DFT results

- CuMnZr4 (I422): r2SCAN meta-GGA mean surface energy of the equilibrium shape 1.69 J/m², flatness of the equilibrium shape 1, elongation of the equilibrium shape 1.044, sphericity of the equilibrium shape 0.97, formation energy of a 5 nm particle 0.204 eV per atom
- InTlCs2I6 (Fm-3m): r2SCAN+rVV10 calculated band gap 1.00 eV
- Ta2Si (I4/mcm), (111) surface: r2SCAN meta-GGA surface energy 2.75 J/m²
- SrGeSe2 (P2_1/c): derived from HSE06, and from the study of doping limits (r2SCAN, against HSE06's band edges) span between the two doping limits 1.35 eV